Calculations on LuScZr2O7 (Imma, #74) with PBEsol (remark: doubtful) yield an orientationally averaged effective hole mass (harmonic average) of 1.154 mₑ.